- solid Cr(C4H7)(C5H5)(CO)2 (C4H7 has SMILES C=C([CH2-])C), 4 formula units per primitive cell of the P21/c molecular crystal: rev-vdW-DF2 mean Cr-C bond length 2.120 Å, closest approach of oxygen and hydrogen atoms in different molecules 2.34 Å, closest approach of carbon and hydrogen atoms in different molecules 2.72 Å, shortest nonbonded C...C distance between molecules 3.34 Å